## double perovskite YNMO
r²SCAN results
compression modulus: 197 GPa

## Pd5BiAs [R-3], (11-20) surface
r²SCAN results
workfunction: 4.6 eV